DFT results

When a Si atom (in C2H7Si; bonded to H and 2 C, and to N of the surface) of reacted SiHMe3 (split into C2H7Si (on N) and CH3 (on Ga)) on clean GaN(10-10) slab (at a coverage of 1.01/nm²) is calculated with PBEsol ΔSCF on r2SCAN+rVV10 geometries (remark: not checked against measurements; other products may be lower), the core-level Si 2p3/2 binding-energy shift (relative to Si bonded to H and 3 C in gaseous SiHMe3) is 0.03 eV.
When a Si atom (in C4H11O2Si; bonded to H and 2 O, and to O of the surface) of the adsorbed product of the step O-Si(OEt)3* → O-SiH(OEt)2* + MeCH=O (earlier: Si(OEt)4 binds at O-H and loses OEt as EtOH) on low-cristobalite SiO2 (101) facet terminated by single silanols at 4.9/nm² (at a coverage of 0.61/nm²) is calculated with r2SCAN ΔSCF on r2SCAN+rVV10 geometries (remark: not checked against measurements; the product may have lower forms), the core-level Si 2p3/2 binding-energy shift (relative to Si bonded to 4 O in gaseous Si(OEt)4) is 0.73 eV, the initial-state part of the Si 2p3/2 shift (relative to Si bonded to 4 O in gaseous Si(OEt)4) is 1.28 eV and the final-state (screening) part of the Si 2p3/2 shift (relative to Si bonded to 4 O in gaseous Si(OEt)4) is -0.55 eV.
When a Si atom (bonded to 2 H, and to O and Hf of the surface) of intact adsorbed SiH2 on hydroxyl-covered monoclinic HfO2(-111) with OH densities of 2.3 nm⁻² (terminal) and 2.3 nm⁻² (bridging) (at a coverage of 0.76/nm²) is calculated with HSE06 ΔSCF on r2SCAN+rVV10 geometries (remark: not checked against measurements), the XPS chemical shift of Si 2p3/2 vs. Si bonded to 2 H in SiH2(g) is -3.32 eV.
When a Si atom (in SiH3; bonded to 3 H, and to O of the surface) of the adsorbed product of the step O-H* + SiH3(NiPr2) → O-SiH3* + HNiPr2 on (0001) face of SiC (4H polytype) bearing one OH per uppermost Si atom (at a coverage of 1.02/nm²) is calculated with r2SCAN ΔSCF on r2SCAN+rVV10 geometries (remark: not checked against measurements; an idealized termination; the product may have lower forms), the chemical shift of the silicon 2p3/2 binding energy relative to silicon bound to 3 H and N in SiH3(NiPr2) vapour is -0.11 eV, the initial-state component of the Si 2p3/2 core-level binding energy shift, referenced to Si bonded to 3 H and N in isolated gas-phase SiH3(NiPr2) is 0.83 eV and the ΔEFS(Si 2p3/2) vs. Si(3 H, N) in SiH3(NiPr2)(g) is -0.94 eV.
We ran PBEsol ΔSCF on r2SCAN+rVV10 geometries on a Si atom (in F2Si; bonded to 2 F, and to O and Si of the surface) of reacted SiF2 (turned into F2HOSi (with OH from the slab, on Si)) on OH- and H-passivated Si(100)-2×1 (one of each per dimer, OH lining one side of the row and H the other) (at a coverage of 0.85/nm²) (remark: not checked against measurements; the surface is metastable, as it has a lower form; other products may be lower) and found that its XPS chemical shift of Si 2p3/2 vs. Si bonded to 2 F in SiF2(g) is -3.61 eV.
When a Si atom (bonded to 3 H and N) of intact adsorbed SiH3(NiPr2) on clean (101)-oriented anatase-type TiO2 surface (at a coverage of 0.86/nm²) is calculated with PBEsol ΔSCF on r2SCAN+rVV10 geometries (remark: not checked against measurements), the chemical shift of the silicon 2p3/2 binding energy relative to silicon bound to 3 H and N in SiH3(NiPr2) vapour is -0.21 eV.
When a Si atom (bonded to N and 3 C; one of 2 alike) of intact adsorbed SiMe3(NHSiMe3) on clean GaAs(110) slab (at a coverage of 0.74/nm²) is calculated with HSE06 ΔSCF on r2SCAN+rVV10 geometries (remark: not checked against measurements), the ΔEB(Si 2p3/2) vs. gas-phase SiMe3(NHSiMe3) Si bonded to N and 3 C is 0.28 eV.
We ran r2SCAN ΔSCF on r2SCAN+rVV10 geometries on a Si atom (bonded to 3 H and N) of intact adsorbed SiH3(NMe2) on clean Si-Co-Si trilayer-terminated CoSi2(111) (at a coverage of 0.91/nm²) (remark: not checked against measurements; at best metastable, as a reacted form is lower) and found that its core-level Si 2p3/2 binding-energy shift (relative to Si bonded to 3 H and N in gaseous SiH3(NMe2), after adding the adsorbate-free surface's work function) is -0.14 eV, its initial-state part of the Si 2p3/2 shift (relative to Si bonded to 3 H and N in gaseous SiH3(NMe2), after adding the adsorbate-free surface's work function) is 2.06 eV and its final-state (screening) part of the Si 2p3/2 shift (relative to Si bonded to 3 H and N in gaseous SiH3(NMe2), after adding the adsorbate-free surface's work function) is -2.20 eV.
When a Si atom (in SiH2; bonded to 2 H, and to 2 O of the surface) of reacted SiH2Cl2 (split into SiH2 (on O) and 2 × Cl (on La)) on (0001)-oriented hexagonal La2O3 with a hydroxylated surface carrying 10.0 OH sites per nm² (at a coverage of 0.83/nm²) is calculated with r2SCAN ΔSCF on r2SCAN+rVV10 geometries (remark: not checked against measurements; one of several forms of this termination; the surface is metastable, as it has a lower form; other products may be lower; a little less sure, as it converged slowly), the Si 2p3/2 core-level shift (CLS) referenced to Si with 2 H and 2 Cl neighbors in the free SiH2Cl2 molecule is -2.58 eV and the ΔBE_final(Si 2p3/2) (screening term, vs Si bonded to 2 H and 2 Cl in gas-phase SiH2Cl2) is -0.90 eV.
We ran all-electron r2SCAN ΔSCF on r2SCAN+rVV10 geometries on a Si atom (bonded to 3 H and C) of gaseous methylsilane (SiH3Me) (free molecule) and found that its XPS chemical shift of Si 2p3/2 vs. Si bonded to 4 H in SiH4(g) is -0.47 eV.
We ran RPBE ΔSCF on r2SCAN+rVV10 geometries on a Si atom (in SiH2; bonded to 2 H, and to N of the surface) of the adsorbed product of the step SiH3* → SiH2* + H* (earlier: SiH3(NiPr2) dissociates at its bond to NiPr2) on clean TiN(100) slab (at a coverage of 0.86/nm²) (remark: not checked against measurements; the product may have lower forms) and found that its Si 2p3/2 CLS (reference: Si bonded to 3 H and N in SiH3(NiPr2) gas, WF of the adsorbate-free surface added) is -3.27 eV.
We ran PBEsol ΔSCF on r2SCAN+rVV10 geometries on a Si atom (in a molecule with no bond to the surface; bonded to 3 H and N) of intact adsorbed SiH3(NiPr2) on a-InGaZnO4 (6.9 OH/nm²) (at a coverage of 0.86/nm²) (remark: not checked against measurements; one small patch, and a learned potential made the glass; the surface is metastable, as it has a lower form) and found that its chemical shift of the silicon 2p3/2 binding energy relative to silicon bound to 3 H and N in SiH3(NiPr2) vapour is -0.79 eV.